We ran rev-vdW-DF2 on Ge2Ga2Te5 (P-3m1) and found that its V/N is 27 A^3/atom.

When NiCo4RuTa4 (#123) is calculated with PET-OMat-S (machine-learned potential), the elastic stiffness constant C44 is 73.96 GPa, the polycrystalline Poisson's ratio ν (Hill average) is 0.371, the vL (polycrystal) is 4.649 km s⁻¹, the vt (polycrystal) is 2.106 km s⁻¹ and the θD^el is 293.2 K.